Calculated properties

formula; case; functional; remark; result
the aqueous oxidation of the Si-Si bond of SiH(SiH3)2-SiH3 (a cluster model of silicon) by ClO⁻; 3 further explicit waters, etchant at 1 mol/L, an alternative to the lowest path found, multistep oxidation; LC-ωPBE-D3(BJ)/SMD//B3LYP-D4; "this method missed its lab check; the vibrations don't confirm a saddle"; Gibbs energy barrier at 25 °C (largest rise from the reactants or any minimum reached first) 77.9 kJ/mol
cleavage of the Ge–Cl bond in Ge(OH)₃-Cl by aqueous H₃PO₄; 3 extra explicit H2O, [etchant] = 1 M, associative pathway; r2SCAN-D4/SMD//B3LYP-D4; this method missed its lab check; "Gibbs energy barrier at 25 °C (largest rise from the reactants or any minimum reached first) 20.4 kJ/mol; log10 of the Eyring rate per bond in s⁻¹ (25 °C, 1 mol/L of etchant) 9.2"
the aqueous cleavage of the In-P bond of In(OH)2(H2O)-PH2 (a cluster model of InP) by H2SO4; 3 further explicit waters, etchant at 1 mol/L, its parts already together, a path on which the metal first binds the new group; ωB97M-V/C-PCM//B3LYP-D4; "this method missed its lab check; the metal has fewer neighbors than in many solids, so may react far more easily than its film; the metal may hold too few waters; ωB97M-V's barriers on metals are below measured ones"; "Gibbs energy barrier at 25 °C (largest rise from the reactants or any minimum reached first) 78.9 kJ/mol; log10 of the Eyring rate per bond in s⁻¹ (25 °C, 1 mol/L of preassociated etchant) -1.0"
aqueous cleavage of the Sn-O bond of Sn(CH3)(OH)2-OSn(OH)2CH3 (a cluster model of a tin-oxo resist) by HF with H3O⁺; 1 M pre-complexed etchant, +3 explicit H2O, new metal-ligand bond forms first; ωB97M-V/SMD//B3LYP-D4; "this method missed its lab check; the metal has fewer neighbors than in many solids, so may react far more easily than its film; the metal may hold too few waters; ωB97M-V's barriers on metals are below measured ones; forms with a further bridge, which can be much lower, were left out"; "Gibbs energy barrier at 25 °C (largest rise from the reactants or any minimum reached first) 45.4 kJ/mol; log10 of the Eyring rate per bond in s⁻¹ (25 °C, 1 mol/L of preassociated etchant) 4.8"
Si-O bond-breaking step in wet etching of Ga silicate by aqueous H₃PO₄ (cluster model Si(OH)₃-OGa(OH)₂(H₂O)); plus 3 explicit H2O, etchant conc. 1 M, proceeding associatively on a path other than the lowest found; ωB97M-V/SMD//B3LYP-D4; "this method missed its lab check; the metal has fewer neighbors than in many solids, so may react far more easily than its film; the metal may hold too few waters; forms with a further bridge, which can be much lower, were left out"; Gibbs energy barrier at 25 °C (largest rise from the reactants or any minimum reached first) 68.2 kJ/mol
HF-assisted Si(OH)₃-NH₂ + H2O reaction (aqueous Si–N cleavage, silicon nitride cluster model); 3 extra explicit H2O, [etchant] = 1 M, associative pathway; r2SCAN-D4/SMD//B3LYP-D4; "this method missed its lab check; another path, with a much lower barrier, may be taken instead; ωB97M-V's Si-N barriers are far below those from measured etch rates"; "Gibbs energy barrier at 25 °C (largest rise from the reactants or any minimum reached first) 15.7 kJ/mol; log10 of the Eyring rate per bond in s⁻¹ (25 °C, 1 mol/L of etchant) 10.0"
hydrolysis of SiF₃–OSi(OH)₂F (a cluster mimicking SiO₂) at the Si–O bond promoted by H₃PO₄(aq); plus 3 explicit H2O, etchant conc. 1 M, proceeding associatively on a path other than the lowest found; r2SCAN-D4/SMD//B3LYP-D4; "this method missed its lab check; rough, as a constrained structure stands in for a saddle"; Gibbs energy barrier at 25 °C (largest rise from the reactants or any minimum reached first) 35.9 kJ/mol
aqueous cleavage of the Si-F bond of Si(OSiH3)3-F (a cluster model of fluorinated SiO2) by NH3; 3 extra explicit H2O, [etchant] = 1 M, associative pathway; r2SCAN-D4/SMD//B3LYP-D4; this method missed its lab check; "Gibbs energy barrier at 25 °C (largest rise from the reactants or any minimum reached first) 86.4 kJ/mol; log10 of the Eyring rate per bond in s⁻¹ (25 °C, 1 mol/L of etchant) -2.3"
reaction of F⁻ with the GeH(GeH₃)₂–H cluster model of Ge that breaks the Ge–H bond in water; direct mechanism with no adduct intermediate, 6 additional explicit waters, etchant concentration 1 mol/L; r2SCAN-D4/SMD//B3LYP-D4; "this method missed its lab check; ωB97M-V's barriers for Ge and SiGe are far above those from measured etch rates"; "Gibbs energy barrier at 25 °C (largest rise from the reactants or any minimum reached first) 144.3 kJ/mol; log10 of the Eyring rate per bond in s⁻¹ (25 °C, 1 mol/L of etchant) -12.5"
aqueous oxidation of the Si-H bond of Si(OSiH3)3-H (a cluster model of silicon's native oxide) by H2O2 with H3O⁺; 3 further explicit waters, etchant at 1 mol/L, its parts already together, a second alternative to the lowest path found, multistep oxidation; ωB97M-V/C-PCM//B3LYP-D4; this method missed its lab check; Gibbs energy barrier at 25 °C (largest rise from the reactants or any minimum reached first) 152.6 kJ/mol
aqueous Si–F bond breaking by H2O with HF as promoter in SiH₂(SiH₃)–F (cluster model for Si following halogen-based etching); 3 extra explicit H2O, [etchant] = 1 M, associative pathway; LC-ωPBE-D3(BJ)/SMD//B3LYP-D4; this method missed its lab check; "Gibbs energy barrier at 25 °C (largest rise from the reactants or any minimum reached first) 56.8 kJ/mol; log10 of the Eyring rate per bond in s⁻¹ (25 °C, 1 mol/L of etchant) 2.8"
aqueous cleavage of the Si-Si bond of SiH-Si at a corner of a ten-atom cage cut from silicon and capped with H, as on a (111) face (a cluster model of silicon) by HF; 3 extra explicit H2O, [etchant] = 1 M, associative pathway; ωB97M-V/SMD//B3LYP-D4; this method missed its lab check; "Gibbs energy barrier at 25 °C (largest rise from the reactants or any minimum reached first) 124.5 kJ/mol; log10 of the Eyring rate per bond in s⁻¹ (25 °C, 1 mol/L of etchant) -9.0; log10 of the second-order Eyring rate constant per bond in L mol⁻¹ s⁻¹ (25 °C, dilute limit) -9.0"
aqueous Ge(OH)₃-SnH₃ + HF₂⁻ reaction (Ge–Sn cleavage, GeSn cluster model); 3 extra explicit H2O, [etchant] = 1 M, associative pathway; ωB97M-V/C-PCM//B3LYP-D4; this method missed its lab check; "Gibbs energy barrier at 25 °C (largest rise from the reactants or any minimum reached first) 92.3 kJ/mol; log10 of the Eyring rate per bond in s⁻¹ (25 °C, 1 mol/L of etchant) -3.4"
aqueous cleavage of the Sn-O bond of Sn(OH)3-OGa(OH)2(H2O) (a cluster model of an oxide of In, Ga, Zn or Sn, such as IGZO or ITO) by acid hydrolysis with H3O⁺; reactants plus 3 explicit H2O, etchant conc. 1 M, hydrolysis route; PBE0-D3(BJ)/SMD//B3LYP-D4; "this method missed its lab check; the metal has fewer neighbors than in many solids, so may react far more easily than its film; the metal may hold too few waters; ωB97M-V's barriers on metals are below measured ones; forms with a further bridge, which can be much lower, were left out"; "Gibbs energy barrier at 25 °C (largest rise from the reactants or any minimum reached first) 33.9 kJ/mol; log10 of the Eyring rate per bond in s⁻¹ (25 °C, 1 mol/L of etchant) 6.8"
H₃PO₄ attack on a GaCl₂(H₂O)-NH₂ cluster representing GaN with Ga–N bond rupture in aqueous medium; 3 added explicit waters, c(etchant) = 1 mol/L, via initial addition of the new group to the metal; ωB97M-V/SMD//B3LYP-D4; "this method missed its lab check; the metal has fewer neighbors than in many solids, so may react far more easily than its film; the metal may hold too few waters; ωB97M-V's barriers on metals are below measured ones"; "Gibbs energy barrier at 25 °C (largest rise from the reactants or any minimum reached first) 59.4 kJ/mol; log10 of the Eyring rate per bond in s⁻¹ (25 °C, 1 mol/L of etchant) 2.4"
the aqueous cleavage of the Si-N bond of Si(NHSiH3)2(OH)-NHSiH3 (a cluster model of silicon nitride) by water (helped by H2PO4⁻); 3 further explicit waters, etchant at 1 mol/L, an alternative to the lowest path found, associative path; r2SCAN-D4/SMD//B3LYP-D4; "this method missed its lab check; ωB97M-V's Si-N barriers are far below those from measured etch rates"; Gibbs energy barrier at 25 °C (largest rise from the reactants or any minimum reached first) 65.0 kJ/mol
wet-etch step in which aqueous HF₂⁻ and NH₄⁺ together break the Si-O bond of the SiO₂ model Si(OSiH₃)₃-OH; with 3 extra waters treated explicitly, 1 mol L⁻¹ preassembled etchant, via an associative path other than the lowest path identified; r2SCAN-D4/SMD//B3LYP-D4; this method missed its lab check; Gibbs energy barrier at 25 °C (largest rise from the reactants or any minimum reached first) 53.2 kJ/mol
Si–C bond-breaking reaction of Si(OH)₃-CH₂SiH₃ (a cluster modeling SiC or SiCO) with HF₂⁻ in water; 4 extra explicit H2O, [etchant] = 1 M, associative pathway; ωB97M-V/C-PCM//B3LYP-D4; this method missed its lab check; "Gibbs energy barrier at 25 °C (largest rise from the reactants or any minimum reached first) 137.7 kJ/mol; log10 of the Eyring rate per bond in s⁻¹ (25 °C, 1 mol/L of etchant) -11.3"
aqueous cleavage of the Si-Si bond of Si(AsH2)(SiH3)(OH)-SiH3 (a cluster model of silicon with arsenic) by F⁻; 3 extra explicit H2O, [etchant] = 1 M, associative pathway; r2SCAN-D4/SMD//B3LYP-D4; this method missed its lab check; "Gibbs energy barrier at 25 °C (largest rise from the reactants or any minimum reached first) 71.9 kJ/mol; log10 of the Eyring rate per bond in s⁻¹ (25 °C, 1 mol/L of etchant) 0.2"
the aqueous cleavage of the Si-O bond of Si(OSiH3)2(OH)-OSiH3 (a cluster model of SiO2) by HF with acetic acid; 3 further explicit waters, etchant at 1 mol/L, its parts already together, associative path; r2SCAN-D4/SMD//B3LYP-D4; this method missed its lab check; "Gibbs energy barrier at 25 °C (largest rise from the reactants or any minimum reached first) 42.5 kJ/mol; log10 of the Eyring rate per bond in s⁻¹ (25 °C, 1 mol/L of preassociated etchant) 5.4"
F⁻ attack on Si(OH)₃-C(SiH₃)₃ (a cluster representing SiC or SiCO) with Si–C cleavage in water; plus 3 explicit H2O, etchant conc. 1 M, proceeding associatively on a path other than the lowest found; ωB97M-V/SMD//B3LYP-D4; this method missed its lab check; Gibbs energy barrier at 25 °C (largest rise from the reactants or any minimum reached first) 79.1 kJ/mol
aqueous Si(OH)₃-OSi(OH)₃ + OH⁻ reaction (Si–O cleavage, SiO₂ cluster model); plus 3 explicit H2O, etchant conc. 1 M, proceeding associatively on a path other than the lowest found; ωB97M-V/SMD//B3LYP-D4; this method missed its lab check; Gibbs energy barrier at 25 °C (largest rise from the reactants or any minimum reached first) 53.8 kJ/mol
Si-Si bond oxidation in an aqueous medium with HO₂⁻ as the oxidant (silicon represented by a SiH₂(OH)-SiH₃ cluster); with 3 extra water molecules treated explicitly, 1 mol L⁻¹ etchant, oxidation via a multistep mechanism; r2SCAN-D4/SMD//B3LYP-D4; this method missed its lab check; "Gibbs energy barrier at 25 °C (largest rise from the reactants or any minimum reached first) 30.0 kJ/mol; log10 of the Eyring rate per bond in s⁻¹ (25 °C, 1 mol/L of etchant) 7.5"
the aqueous cleavage of the Si-O bond of SiF3-OPO(OH)2 (a cluster model of phosphosilicate glass) by HF with H3O⁺; 3 further explicit waters, etchant at 1 mol/L, its parts already together, associative path; PBE0-D3(BJ)/SMD//B3LYP-D4; this method missed its lab check; "Gibbs energy barrier at 25 °C (largest rise from the reactants or any minimum reached first) 22.2 kJ/mol; log10 of the Eyring rate per bond in s⁻¹ (25 °C, 1 mol/L of preassociated etchant) 8.9"
aqueous-phase scission of the Si-C linkage by OH⁻ in the Si(OSiH₃)(OH)₂-CH₃ cluster representing an organosilicate low-κ dielectric; 3 extra explicit H2O, [etchant] = 1 M, associative pathway; r2SCAN-D4/SMD//B3LYP-D4; "this method missed its lab check; B3LYP-D4 and ωB97M-V disagree, so the saddle may be misplaced"; "Gibbs energy barrier at 25 °C (largest rise from the reactants or any minimum reached first) 131.7 kJ/mol; log10 of the Eyring rate per bond in s⁻¹ (25 °C, 1 mol/L of etchant) -10.3"
aqueous SiH(GeH₃)(OH)-GeH₃ + OH⁻ reaction (Si–Ge cleavage, SiGe cluster model); 3 extra explicit H2O, [etchant] = 1 M, associative pathway; ωB97M-V/C-PCM//B3LYP-D4; "this method missed its lab check; ωB97M-V's barriers for Ge and SiGe are far above those from measured etch rates"; "Gibbs energy barrier at 25 °C (largest rise from the reactants or any minimum reached first) 49.3 kJ/mol; log10 of the Eyring rate per bond in s⁻¹ (25 °C, 1 mol/L of etchant) 4.2"
the aqueous oxidation of the Si-H bond of Si(SiH3)3-H (a cluster model of silicon) by H2O2 with F⁻; 3 further explicit waters, etchant at 1 mol/L, its parts already together, a second alternative to the lowest path found, one-step oxidation; PBE0-D3(BJ)/SMD//B3LYP-D4; this method missed its lab check; Gibbs energy barrier at 25 °C (largest rise from the reactants or any minimum reached first) 120.9 kJ/mol
aqueous cleavage of the Hf-O bond of Hf(OH)3-OSi(OH)3 (a cluster model of a silicate of Hf) by acid hydrolysis with H3O⁺; reactants plus 3 explicit H2O, etchant conc. 1 M, hydrolysis route; LC-ωPBE-D3(BJ)/SMD//B3LYP-D4; "this method missed its lab check; the metal has fewer neighbors than in many solids, so may react far more easily than its film; the metal may hold too few waters; ωB97M-V's barriers on metals are below measured ones; forms with a further bridge, which can be much lower, were left out"; "Gibbs energy barrier at 25 °C (largest rise from the reactants or any minimum reached first) 62.8 kJ/mol; log10 of the Eyring rate per bond in s⁻¹ (25 °C, 1 mol/L of etchant) 1.8"
the aqueous cleavage of the Si-C bond of Si(CH3)2(OH)-CH3 (a cluster model of a low-k organosilicate) by HF; 3 further explicit waters, etchant at 1 mol/L, dissociative path; ωB97M-V/C-PCM//B3LYP-D4; this method missed its lab check; "Gibbs energy barrier at 25 °C (largest rise from the reactants or any minimum reached first) 167.3 kJ/mol; log10 of the Eyring rate per bond in s⁻¹ (25 °C, 1 mol/L of etchant) -16.5"
Ge-O bond breaking by H₃PO₄(aq) in a cluster model of germanium (Ge(GeH₃)₃-OH); 3 extra explicit H2O, [etchant] = 1 M, associative pathway; ωB97M-V/C-PCM//B3LYP-D4; "this method missed its lab check; rough, as its top isn't a saddle"; "Gibbs energy barrier at 25 °C (largest rise from the reactants or any minimum reached first) 69.7 kJ/mol; log10 of the Eyring rate per bond in s⁻¹ (25 °C, 1 mol/L of etchant) 0.6"
hydrolytic cleavage of the Si-O bond in aqueous Si(CH₃)₂(OH)-OSi(OH)₃ (a cluster representing a low-k OSG dielectric); neat H₂O, associative path, 3 added explicit H₂O; ωB97M-V/C-PCM//B3LYP-D4; this method missed its lab check; "Gibbs energy barrier at 25 °C (largest rise from the reactants or any minimum reached first) 139.5 kJ/mol; log10 of the Eyring rate per bond in s⁻¹ (25 °C, in pure water) -11.6"
B–O bond scission by H₃PO₄(aq) in the BF₂-OSi(OH)₃ cluster model of borosilicate glass; plus 3 explicit H2O, etchant conc. 1 M, proceeding associatively on a path other than the lowest found; LC-ωPBE-D3(BJ)/SMD//B3LYP-D4; "this method missed its lab check; rough, as a constrained structure stands in for a saddle"; Gibbs energy barrier at 25 °C (largest rise from the reactants or any minimum reached first) 81.9 kJ/mol